DFT results

ordered PdSe₀.₇₅S₁.₂₅ [#146], -0.8% (0001) biaxial strain by MS2 → density of states within about 0.4 eV of the Fermi energy 0.583 states/eV per atom
W₂Zr₂S₅Se₃ [#156], same cell size and shape as W₂Mo₂S₅Se₃ by PBE+D3(BJ) → density of states within about 0.4 eV of the Fermi energy 0.286 states/eV per atom
zirconium titanium molybdenum sulfide (Zr₂TiMoS₈) [#10], +2% [100] uniaxial strain, lateral dimensions fixed by LDA → density of states within about 0.4 eV of the Fermi energy 0.414 states/eV per atom
B₂NAs [#6], under +4.5% shear between [001] and [010] by AM05 → density of states within about 0.4 eV of the Fermi energy 0.122 states/eV per atom
manganese aluminum oxide (Mn₂AlO₄) [#74] by PBEsol+U → density of states within about 0.4 eV of the Fermi energy 0.317 states/eV per atom, maximum atom-resolved spin moment 4.328 μ_B
hafnium carbide (Hf₈C₅) [#166] by SCAN (remark: doubtful: the average over energy may be far from the value at the Fermi level itself, and can even change the other way) → density of states within about 0.4 eV of the Fermi energy 0.362 states/eV per atom
titanium tantalum aluminum carbide (TiTa₈AlC₆) [#187], -3% [112̄0] uniaxial strain, lateral dimensions fixed by GGA-PBE (remark: doubtful: the cells may differ in a second way, such as a distortion that only some of them made, so their differences needn't come from the stated change) → density of states within about 0.4 eV of the Fermi energy 0.427 states/eV per atom, spin polarization ratio near the Fermi energy 4.05 %, maximum atom-resolved spin moment 0.334 μ_B, strain-induced change in total energy 16.04 meV/atom
RuCo3Si8 [Cmmm] by GGA-PBE → density of states within about 0.4 eV of the Fermi energy 0.420 states/eV per atom
MnFeSb [P4/nmm] by revTPSS → density of states within about 0.4 eV of the Fermi energy 0.756 states/eV per atom, maximum atom-resolved spin moment 3.405 μ_B
Ta₂V₂GeSi₇ [#44] by AM05 → density of states within about 0.4 eV of the Fermi energy 0.354 states/eV per atom
HfWSi₂O₈ [#12] by LDA → density of states within about 0.4 eV of the Fermi energy 0.234 states/eV per atom
In3Ga3N4As2 [P3m1], +2.25% uniaxial strain along [0001], other dimensions held by GGA-PBEsol → density of states within about 0.4 eV of the Fermi energy 0.188 states/eV per atom, strain-induced change in total energy 4.958 meV/atom, axial stress under uniaxial loading (tensile positive) 4.247 GPa
zirconium titanium nitride (ZrTi₅N₆) [#12], +2% biaxial (001) strain at constant perpendicular cell length by GGA-PBE → density of states within about 0.4 eV of the Fermi energy 0.457 states/eV per atom, strain-induced change in total energy 14.68 meV/atom, avg. in-plane stress (+ = tension) 11.41 GPa
ReTcB4 [C2/m] by GGA-PBE → density of states within about 0.4 eV of the Fermi energy 0.218 states/eV per atom
ordered HfSe₁.₂₅Te₀.₇₅ [#8], Cm-ordered, unlike-pair fraction 46% by RPBE → density of states within about 0.4 eV of the Fermi energy 0.170 states/eV per atom
niobium zirconium selenide (NbZr₃Se₈) [#25] by PBE+D3(BJ) → density of states within about 0.4 eV of the Fermi energy 0.469 states/eV per atom